Simulation summary

When ordered CaAlSi<sub>0.5</sub>Ge<sub>0.5</sub>O<sub>4</sub>F [C2] is calculated with PBE0, the isotropic shear modulus μ (Hill approximation) is 74.96 GPa, the Young's modulus E in the Hill approximation is 188.4 GPa, the maximum phonon frequency at Γ (simulation cell) is 940.1 1/cm, the ΔE<sub>mix</sub> vs. C2/c CaAlSiO<sub>4</sub>F and C2/c CaAlGeO<sub>4</sub>F is 3.679 meV/atom, the Hill-averaged Poisson ratio is 0.257 and the aggregate compressional wave velocity V<sub>P</sub> is 7.828 km s⁻¹. We ran HSE06 on a Li<sub>Zn</sub> center in chalcopyrite zinc silicon nitride (site fraction 1/8) and found that its calculated maximum gap around the Fermi energy is 4.122 eV, its calculated E<sub>gap</sub> (HOMO-LUMO) is 0.000 eV, its net spin magnetization integrated over the cell is 1 Bohr magnetons and its maximum spin magnetic moment on a single atom is 0.170 Bohr magnetons. We ran HSE06 on the Cs<sub>2</sub>TlAs (010) surface [P2<sub>1</sub>/m] (9.9 Å slab) and found that its calculated E<sub>g</sub> is 0.97 eV. When a neutral Cu vacancy (next to 6 Au, 4 Cu and 2 Pt) in PtAu2Cu3 [C2/m] (36-atom cell) is calculated with HSE06, the density of states N(E) averaged over approximately E<sub>F</sub> ± 0.4 eV is 0.228 states/eV per atom. When the CaYRh<sub>2</sub> (110) surface [P4/mmm] (7.1 Å slab) is calculated with HSE06, the calculated E<sub>g</sub> is 0.00 eV. We ran r2SCAN on ordered BaN<sub>3</sub>Br<sub>0.5</sub>Cl<sub>0.5</sub> [Pm] and found that its calculated E<sub>g</sub> is 4.47 eV. When a Sr<sub>K</sub> center (18-fold site) in K<sub>2</sub>PdO<sub>2</sub> [Cmc2<sub>1</sub>] (site fraction 1/12) is calculated with r2SCAN, the net spin magnetization integrated over the cell is 1 Bohr magnetons and the maximum spin magnetic moment on a single atom is 0.336 Bohr magnetons. When a free-standing 2D crystal of NbMoS<sub>2</sub>Se<sub>2</sub> [Cm] (2-layer-thick film) is calculated with HSEsol, the density of states N(E) averaged over approximately E<sub>F</sub> ± 0.2 eV is 0.336 states/eV per atom. We ran PBEsol on the InMnGaF<sub>6</sub> (11-20) surface [P312] (8.1 Å slab) and found that its electron affinity χ is 3.16 eV. When the SrH<sub>2</sub>PbO<sub>2</sub>Br<sub>2</sub> (010) surface [Cm] (6.0 Å slab) is calculated with sX-LDA, the electron affinity χ is 2.25 eV. When the Y<sub>5</sub>Ir<sub>4</sub>Ni (101) surface [P4/mmm] (9.8 Å slab) is calculated with r2SCAN, the surface energy σ is 1.87 J/m^2. We ran PBEsol on MnFeGe [Pmmn] (remark: without LO-TO splitting) and found that its highest-frequency Γ mode without LO–TO splitting is 309 1/cm. We ran PBEsol on a V<sub>Nb</sub><sup>×</sup> center in Ca<sub>4</sub>HfNb<sub>3</sub>N<sub>8</sub> [R-3m] (32-atom cell, μ<sub>i</sub> = μ<sub>i</sub>(pure element)) (remark: doubtful: this method may have relaxed the cell to another structure than the given one) and found that its formation energy E<sub>f</sub> is 6.64 eV. When a V<sub>Na</sub><sup>×</sup> center in sodium hydrogen selenide [Ama2] (simulation box of 24 atoms) is calculated with PBEsol, the net spin magnetization integrated over the cell is 0.999 Bohr magnetons and the maximum spin magnetic moment on a single atom is 0.038 Bohr magnetons. We ran r2SCAN+rVV10 on a N<sub>P</sub><sup>×</sup> center in In<sub>5</sub>NP<sub>4</sub> [I-4] (30-atom cell, μ<sub>i</sub> = μ<sub>i</sub>(pure element)) (remark: doubtful: it includes the strain energy of another functional's geometry) and found that its formation energy E<sub>f</sub> is 1.29 eV. We ran PBEsol+D3 on a Br<sub>S</sub> center (site 3 of 3) in ordered In<sub>0.125</sub>Ga<sub>0.875</sub>Se<sub>0.625</sub>S<sub>0.375</sub> [P1] (site fraction 1/6) (remark: doubtful: the moment doesn't fit the electron count, so bands are partly filled on this k-mesh) and found that its calculated maximum gap around the Fermi energy is 0.408 eV and its calculated E<sub>gap</sub> (HOMO-LUMO) is 0.000 eV. When the (001) surface of BaCuAs [P213] (13.2 Å film) is calculated with LDA, the electron affinity χ is 2.53 eV. When a S<sub>O</sub> center in BaAuO<sub>2</sub> [P6<sub>3</sub>/mmc] (site fraction 1/16) is calculated with PBEsol, the density of states N(E) averaged over approximately E<sub>F</sub> ± 0.4 eV is 1.074 states/eV per atom. We ran PBEsol on TiIrAu [C2/m] and found that its mean atomic volume is 15.5 Å³/atom. We ran LDA on a Si<sub>Al</sub> center in MnAl<sub>2</sub> [Fddd] (doped with 6.25% silicon) (remark: doubtful: the cells may differ in a second way, such as a distortion that only some of them made, so their differences needn't come from the stated change) and found that its density of states N(E) averaged over approximately E<sub>F</sub> ± 0.4 eV is 0.679 states/eV per atom, its spin polarisation in the vicinity of the Fermi level is -14.72 %, its net spin magnetization integrated over the cell is 12.19 Bohr magnetons and its maximum spin magnetic moment on a single atom is 1.738 Bohr magnetons. We ran N12 on a (001) thin film of MoRu<sub>6</sub> (t<sub>film</sub> ≈ 12 Å, surface ∥ parent {210}_cubic, outermost Ru → Co) and found that its electron work function is 4.07 eV. We ran AM05 on an In<sub>Zn</sub> center (8-fold site) in Ca<sub>2</sub>Zn<sub>3</sub>Ga<sub>4</sub>Sn [C222] (site fraction 1/9) and found that its density of states N(E) averaged over approximately E<sub>F</sub> ± 0.4 eV is 0.260 states/eV per atom. We ran r2SCAN+rVV10 on Ge14Sb2Se19 [P1] (close pair) (remark: doubtful: the cells may differ in a second way, such as a distortion that only some of them made, so their differences needn't come from the stated change) and found that its E<sub>int</sub> of the pair (< 0 for attraction) is -0.238 eV. We ran r2SCAN on InAl<sub>2</sub>B<sub>3</sub>N<sub>6</sub> [Cm] and found that its unit-cell edge length a is 12.07 angstrom, its b-axis lattice constant is 2.792 angstrom and its c-axis length is 6.825 angstrom.